Computed values

r2SCAN run on BaCu2S2 (I41/amd, #141), -3% biaxial strain in the (001) plane finished: (001) out-of-plane strain = 1.888 %
r2SCAN run on Cs2SeI4 (I4/mmm, #139), -2.4% biaxial strain in the (001) plane finished: (001) out-of-plane strain = 1.950 %
HSE06 run on Na3InI2Cl4 (P-1, #2), +3% biaxial strain in the (001) plane finished: (001) out-of-plane strain = -2.191 %
r2SCAN run on Zn3SSe2 (I-4m2, #119), +1.6% biaxial strain in the (001) plane finished: (001) out-of-plane strain = -1.971 %
HSE06 run on Ca3SnSe4 (P4/mmm, #123), -2.4% biaxial strain in the (001) plane finished: (001) out-of-plane strain = 0.793 %
r2SCAN run on KAuC2 (P42/mmc, #131), +2.4% biaxial strain in the (001) plane finished: (001) out-of-plane strain = -1.651 %
r2SCAN run on LaLuV2O8 (I-4m2, #119), -0.5% biaxial strain in the (001) plane finished: (001) out-of-plane strain = 0.281 %
r2SCAN run on dinickel boride (I4/mcm, #140), +1% biaxial strain in the (001) plane finished: (001) out-of-plane strain = -0.909 %